Computed values

[DFT (r2SCAN)] HfNb3O6 [R-3]: bulk modulus B0 = 152 GPa
[r2SCAN, Reuss's bound at 300 K] zinc-blende ZnO: BR (300 K, r2SCAN) = 146.0 GPa; vs observed: ZnO (wurtzite, P63mc): bulk modulus = 142.4 GPa